Calculated properties

With r²SCAN+rVV10, we obtain for 2H-WS2 (P63/mmc) with Cl on 1% of the S sites (3.7×10²⁰ cm⁻³) (bulk layered crystal, periodic array of neutral dopants, at the undoped r2SCAN+rVV10 lattice) (remark: not checked against measurements) a mean linear strain ε_lin if the fixed-cell constraint were released of -0.038 %, a lattice strain parallel to c on releasing the cell constraint of -0.058 %, a lattice strain ε⊥c for an unconstrained cell of -0.029 %, a linear lattice strain per unit dopant concentration of -1.04 Å³ and a calculated bandgap shift caused solely by the dopants' lattice strain of -0.003 eV.